First-principles data

At the LAK on r2SCAN geometries level, an O atom (bonded to 4 In; 3.61 Å from the defect) at an O vacancy holding two H (charge +2; as one H on metal and a hydroxyl; the missing O was bonded to 3 In; nearest metals In at 2.0 Å, In at 2.3 Å, In at 2.7 Å, Zn at 2.8 Å and In at 3.5 Å) in a-InZnO (In:Zn = 5:1) (remark: such values missed their lab check; a learned potential made the glass; the sign means little, as η is near 1) shows a ¹⁷O quadrupolar coupling constant C_Q of 2.79 MHz.
At the HSE06 on r2SCAN geometries level, an O atom (bonded to 2 In and 2 Zn; 3.36 Å from the defect) at interstitial H (charge -1; as a hydroxyl; nearest metals Zn at 2.4 Å, Zn at 2.4 Å, Zn at 2.7 Å, Zn at 2.7 Å and Zn at 3.0 Å) in a-InZnO (In:Zn = 1:5) (remark: such values missed their lab check; a learned potential made the glass; it may ionize in a larger cell; metals trap two of the electrons, and in HSE06 such forms are almost never as stable as charge +1; includes a lasting rearrangement of the glass) shows a ¹⁷O quadrupolar coupling constant C_Q of 1.70 MHz.
At the r2SCAN level, an O atom (neighbours In at 2.04 Å (which has 5 O), In at 2.15 Å (4 O), In at 2.18 Å (5 O); 3.32 Å from the defect) at an O vacancy holding one H (charge -1; as H on metal; the missing O was bonded to 3 In and 1 Zn; nearest metals In at 1.9 Å, In at 2.1 Å, In at 2.6 Å, Zn at 2.7 Å and In at 2.9 Å) in amorphous In-Zn oxide (In:Zn = 2:1) (remark: such values missed their lab check; a learned potential made the glass; it may ionize in a larger cell; metals trap two of the electrons, and in HSE06 such forms are almost never as stable as charge +1) shows a ¹⁷O quadrupolar coupling constant C_Q of 4.77 MHz and an EFG asymmetry parameter η of 0.46.
At the LAK on r2SCAN geometries level, an O atom (bonded to 2 In and 2 Ga at 1.86 to 2.38 Å) in amorphous In-Ga-Zn oxide (In:Ga:Zn = 1:3:2) (defect-free, quenched sample 8) (remark: such values missed their lab check; a learned potential made the glass) shows a ¹⁷O quadrupolar coupling constant C_Q of 3.54 MHz.
According to r2SCAN with semicore states, an O atom (bonded to 3 In at 2.10 to 2.22 Å) in In-Ga-Zn oxide (amorphous, 3:2:1 metal atomic ratio) (non-defective cell, melt-quench realization 8) (remark: such values missed their lab check; a learned potential made the glass) has a ¹⁷O quadrupolar coupling constant C_Q of -4.69 MHz.
At the r2SCAN level, an O atom (bonded to 2 In and 1 Zn; 3.91 Å from the defect) at interstitial H (charge +1; as a hydroxyl; nearest metals Zn at 2.4 Å, In at 2.6 Å, In at 2.7 Å, Zn at 2.9 Å and Zn at 3.0 Å) in In-Ga-Zn oxide (amorphous, 1:1:2 metal atomic ratio) (remark: such values missed their lab check; a learned potential made the glass) shows a ¹⁷O quadrupolar coupling constant C_Q of 3.47 MHz and an EFG asymmetry parameter η of 0.32.
At the r2SCAN level, an O atom (bonded to 2 In and 1 Ga; 3.98 Å from the defect) at an O vacancy holding one H (charge +1; as H on metal; the missing O was bonded to 2 In and 2 Ga; nearest metals Ga at 1.8 Å, Ga at 2.6 Å, In at 2.7 Å, Ga at 3.5 Å and Ga at 3.5 Å) in amorphous In-Ga oxide (In:Ga = 2:1) (remark: such values missed their lab check; a learned potential made the glass; includes a lasting rearrangement of the glass) shows a ¹⁷O quadrupolar coupling constant C_Q of 5.02 MHz and an EFG asymmetry parameter η of 0.16.
At the LAK on r2SCAN geometries level, an O atom (bonded to 4 Ga; to 3 Ga without the defect; 3.33 Å from the defect) at interstitial H (charge -1; as a hydroxyl; nearest metals Ga at 2.4 Å, Ga at 2.4 Å, Ga at 2.6 Å, Ga at 2.6 Å and Ga at 2.6 Å) in amorphous Ga2O3 (remark: such values missed their lab check; a learned potential made the glass; metals trap two of the electrons; includes a lasting rearrangement of the glass; the sign means little, as η is near 1) shows a ¹⁷O quadrupolar coupling constant C_Q of -1.98 MHz.
At the HSE06 on r2SCAN geometries level, an O atom (bonded to 3 Ga; to 2 Ga and 1 Zn without the defect; 3.83 Å from the defect) at an O vacancy holding one H (charge -1; as H on metal; the missing O was bonded to 2 Ga and 1 Zn; nearest metals Ga at 1.4 Å, Ga at 1.8 Å, Zn at 2.8 Å, Ga at 3.2 Å and Ga at 3.3 Å) in a-GaZnO (Ga:Zn = 5:1) (remark: such values missed their lab check; a learned potential made the glass; metals trap two of the electrons; the sign means little, as η is near 1) shows a ¹⁷O quadrupolar coupling constant C_Q of 5.13 MHz.
At the LAK on r2SCAN geometries level, an O atom (bonded to 2 In and 1 Zn; 3.19 Å from the defect) at interstitial H (charge -1; as a hydroxyl; nearest metals Zn at 2.6 Å, Zn at 2.7 Å, In at 3.0 Å, Ga at 3.5 Å and In at 3.8 Å) in InGaZnO4 (amorphous, low density, 4.75 g/cm³) (remark: such values missed their lab check; a learned potential made the glass; the structure isn't a minimum in HSE06; metals trap two of the electrons, and in HSE06 such forms are almost never as stable as charge +1; includes a lasting rearrangement of the glass) shows a ¹⁷O quadrupolar coupling constant C_Q of 4.49 MHz.
At the LAK on r2SCAN geometries level, an O atom (bonded to 1 In, 1 Ga and 1 Zn; 3.87 Å from the defect) at interstitial H (charge -1; as a hydroxyl; nearest metals Ga at 2.4 Å, Ga at 2.7 Å, In at 2.8 Å, In at 3.0 Å and Ga at 3.1 Å) in In-Ga-Zn oxide (amorphous, 1:4:1 metal atomic ratio) (remark: such values missed their lab check; a learned potential made the glass; metals trap two of the electrons, and in HSE06 such forms are almost never as stable as charge +1) shows a ¹⁷O quadrupolar coupling constant C_Q of 5.05 MHz.
At the LAK on r2SCAN geometries level, an O atom (neighbours Ga at 1.88 Å (which has 5 O), Zn at 1.95 Å (4 O), In at 2.11 Å (6 O); 2.21 Å from the defect) at an O vacancy (charge +2; the missing O was bonded to 1 In and 2 Ga; nearest metals Ga at 2.1 Å, Ga at 2.2 Å, In at 2.8 Å, In at 3.4 Å and In at 3.5 Å) in In-Ga-Zn oxide (amorphous, 3:1:1 metal atomic ratio) (remark: such values missed their lab check; a learned potential made the glass) shows a ¹⁷O quadrupolar coupling constant C_Q of -2.97 MHz and an EFG asymmetry parameter η of 0.68.
At the LAK on r2SCAN geometries level, an O atom (bonded to 2 Ga and 1 Zn; 2.95 Å from the defect) at an O vacancy holding one H (charge +1; as H on metal; the missing O was bonded to 2 Ga and 2 Zn; nearest metals Zn at 1.9 Å, Ga at 1.9 Å, Zn at 2.4 Å, Ga at 2.4 Å and Zn at 3.4 Å) in a-GaZnO (Ga:Zn = 2:1) (remark: such values missed their lab check; a learned potential made the glass) shows a ¹⁷O quadrupolar coupling constant C_Q of -4.98 MHz.
According to r2SCAN, an O atom (bonded to 2 In and 2 Ga; 3.32 Å from the defect) at interstitial H (charge +1; as a hydroxyl; nearest metals Ga at 2.6 Å, In at 2.7 Å, In at 2.7 Å, Zn at 3.2 Å and Ga at 3.2 Å) in In-Ga-Zn oxide (amorphous, 2:3:1 metal atomic ratio) (remark: such values missed their lab check; a learned potential made the glass; includes a lasting rearrangement of the glass) has a ¹⁷O quadrupolar coupling constant C_Q of 2.99 MHz and an EFG asymmetry parameter η of 0.88.
At the r2SCAN with semicore states level, an O atom (bonded to 1 Ga and 2 Zn at 1.81 to 1.99 Å) in a-GaZnO (Ga:Zn = 1:1) (non-defective cell, melt-quench realization 6) (remark: such values missed their lab check; a learned potential made the glass) shows a ¹⁷O quadrupolar coupling constant C_Q of 5.12 MHz.
At the r2SCAN with semicore states level, an O atom (bonded to 2 In and 1 Ga at 1.84 to 2.24 Å) in In-Ga-Zn oxide (amorphous, 10:1:1 metal atomic ratio) (non-defective cell, melt-quench realization 7) (remark: such values missed their lab check; a learned potential made the glass) shows a ¹⁷O quadrupolar coupling constant C_Q of 5.02 MHz.
According to r2SCAN, an O atom (bonded to 2 In, 1 Ga and 1 Zn; 3.87 Å from the defect) at interstitial H (charge -1; as H on metal; nearest metals Ga at 1.6 Å, Zn at 2.1 Å, In at 2.8 Å, Zn at 3.0 Å and Zn at 3.2 Å) in amorphous In-Ga-Zn oxide (In:Ga:Zn = 1:2:1) (remark: such values missed their lab check; a learned potential made the glass; usually not the lowest form at this charge) has a ¹⁷O quadrupolar coupling constant C_Q of 0.82 MHz and an EFG asymmetry parameter η of 0.83.
At the LAK on r2SCAN geometries level, an O atom (bonded to 1 Ga and 3 Zn; 2.44 Å from the defect) at an O vacancy holding one H (charge -1; as H on metal; the missing O was bonded to 5 Zn; nearest metals Zn at 2.0 Å, Zn at 2.0 Å, Zn at 2.2 Å, Zn at 2.4 Å and Zn at 2.5 Å) in a-GaZnO (Ga:Zn = 1:5) (remark: such values missed their lab check; a learned potential made the glass; it may ionize in a larger cell; metals trap two of the electrons, and in HSE06 such forms are almost never as stable as charge +1) shows a ¹⁷O quadrupolar coupling constant C_Q of -3.17 MHz.
According to HSE06 on r2SCAN geometries, an O atom (bonded to 1 In and 2 Ga; 2.60 Å from the defect) at an O vacancy (charge +2; the missing O was bonded to 3 Ga; nearest metals Ga at 2.0 Å, Ga at 2.1 Å, Ga at 2.2 Å, In at 3.2 Å and Ga at 3.7 Å) in a-InGaO (In:Ga = 1:2) (remark: such values missed their lab check; a learned potential made the glass; includes a lasting rearrangement of the glass) has a ¹⁷O quadrupolar coupling constant C_Q of 5.65 MHz.
According to r2SCAN, an O atom (bonded to 2 In and 1 Ga; 3.16 Å from the defect) at interstitial H (charge -1; as H on metal; nearest metals Ga at 1.6 Å, In at 2.4 Å, In at 3.1 Å, In at 3.3 Å and Ga at 3.6 Å) in a-InGaO (In:Ga = 3:1) (remark: such values missed their lab check; a learned potential made the glass; usually not the lowest form at this charge; includes a lasting rearrangement of the glass) has a ¹⁷O quadrupolar coupling constant C_Q of 5.92 MHz and an EFG asymmetry parameter η of 0.37.
At the LAK on r2SCAN geometries level, an O atom (bonded to 1 In and 4 Zn; 2.44 Å from the defect) at interstitial H (charge +1; as a hydroxyl; nearest metals Zn at 2.4 Å, Zn at 2.5 Å, Zn at 2.6 Å, Zn at 2.7 Å and In at 2.7 Å) in a-InZnO (In:Zn = 1:2) (remark: such values missed their lab check; a learned potential made the glass) shows a ¹⁷O quadrupolar coupling constant C_Q of 2.38 MHz.
At the LAK on r2SCAN geometries level, an O atom (bonded to 4 In; 3.70 Å from the defect) at interstitial H (charge -1; as a hydroxyl; nearest metals In at 2.5 Å, In at 2.7 Å, In at 2.8 Å, In at 3.2 Å and In at 3.3 Å) in amorphous In-Ga-Zn oxide (In:Ga:Zn = 4:1:1) (remark: such values missed their lab check; a learned potential made the glass; metals trap two of the electrons, and in HSE06 such forms are almost never as stable as charge +1; includes a lasting rearrangement of the glass) shows a ¹⁷O quadrupolar coupling constant C_Q of 1.51 MHz.
According to LAK on r2SCAN geometries, an O atom (bonded to 3 In and 1 Zn; 3.82 Å from the defect) at an O vacancy holding one H (charge -1; as H on metal; the missing O was bonded to 1 In and 3 Zn; nearest metals Zn at 1.9 Å, Zn at 2.1 Å, Zn at 2.1 Å, In at 2.2 Å and Zn at 3.1 Å) in a-InZnO (In:Zn = 1:3) (remark: such values missed their lab check; a learned potential made the glass; it may ionize in a larger cell; metals trap two of the electrons, and in HSE06 such forms are almost never as stable as charge +1) has a ¹⁷O quadrupolar coupling constant C_Q of 3.89 MHz.
At the r2SCAN with semicore states level, an O atom (bonded to 2 In and 2 Zn at 1.99 to 2.31 Å) in In-Ga-Zn oxide (amorphous, 5:1:6 metal atomic ratio) (non-defective cell, melt-quench realization 6) (remark: such values missed their lab check; a learned potential made the glass) shows a ¹⁷O quadrupolar coupling constant C_Q of 5.89 MHz.
At the LAK on r2SCAN geometries level, an O atom (bonded to 3 In at 2.06 to 2.13 Å) in amorphous In2O3 (defect-free, quenched sample 7) (remark: such values missed their lab check; a learned potential made the glass) shows a ¹⁷O quadrupolar coupling constant C_Q of 1.81 MHz.
At the HSE06 on r2SCAN geometries level, an O atom (bonded to 4 Zn; 2.80 Å from the defect) at an O vacancy (charge 0; the missing O was bonded to 1 Ga and 3 Zn; nearest metals Zn at 1.4 Å, Zn at 1.8 Å, Zn at 1.8 Å, Ga at 3.2 Å and Zn at 3.2 Å) in a-GaZnO (Ga:Zn = 1:2) (remark: such values missed their lab check; a learned potential made the glass; includes a lasting rearrangement of the glass) shows a ¹⁷O quadrupolar coupling constant C_Q of 1.72 MHz.
According to LAK on r2SCAN geometries, an O atom (bonded to 2 In and 2 Zn at 1.92 to 2.27 Å) in In-Ga-Zn oxide (amorphous, 1:1:4 metal atomic ratio) (non-defective cell, melt-quench realization 5) (remark: such values missed their lab check; a learned potential made the glass; the sign means little, as η is near 1) has a ¹⁷O quadrupolar coupling constant C_Q of 2.62 MHz.
According to r2SCAN, an O atom (bonded to 2 In and 2 Zn; 3.79 Å from the defect) at interstitial H (charge -1; as H on metal; nearest metals Zn at 1.7 Å, Zn at 1.8 Å, Zn at 2.8 Å, Zn at 3.1 Å and In at 3.5 Å) in a-InZnO (In:Zn = 1:1) (remark: such values missed their lab check; a learned potential made the glass; usually not the lowest form at this charge) has a ¹⁷O quadrupolar coupling constant C_Q of 2.68 MHz and an EFG asymmetry parameter η of 0.39.
At the LAK on r2SCAN geometries level, an O atom (bonded to 3 Ga; 2.75 Å from the defect) at an O vacancy holding two H (charge 0; as two H on metals; the missing O was bonded to 3 Ga; nearest metals Ga at 1.6 Å, Ga at 2.1 Å, Ga at 2.4 Å, In at 3.3 Å and Ga at 3.4 Å) in a-InGaO (In:Ga = 1:1) (remark: such values missed their lab check; a learned potential made the glass; includes a lasting rearrangement of the glass) shows a ¹⁷O quadrupolar coupling constant C_Q of 5.69 MHz.
At the LAK on r2SCAN geometries level, an O atom (bonded to 1 In and 2 Ga; 3.02 Å from the defect) at an O vacancy (charge +2; the missing O was bonded to 2 In, 1 Ga and 1 Zn; nearest metals Zn at 2.0 Å, Ga at 2.5 Å, In at 2.6 Å, In at 2.7 Å and Ga at 2.8 Å) in amorphous In-Ga-Zn oxide (In:Ga:Zn = 2:1:2) (remark: such values missed their lab check; a learned potential made the glass) shows a ¹⁷O quadrupolar coupling constant C_Q of 4.98 MHz.
At the LAK on r2SCAN geometries level, an O atom (bonded to 1 In, 1 Ga and 1 Zn; to 2 In, 1 Ga and 1 Zn without the defect; 1.81 Å from the defect) at an O vacancy holding two H (charge +2; as one H on metal and a hydroxyl; the missing O was bonded to 3 In and 1 Zn; nearest metals In at 2.2 Å, In at 2.4 Å, Zn at 2.5 Å, In at 3.1 Å and In at 3.2 Å) in amorphous In-Ga-Zn oxide (In:Ga:Zn = 1:3:6) (remark: such values missed their lab check; a learned potential made the glass) shows a ¹⁷O quadrupolar coupling constant C_Q of 3.32 MHz.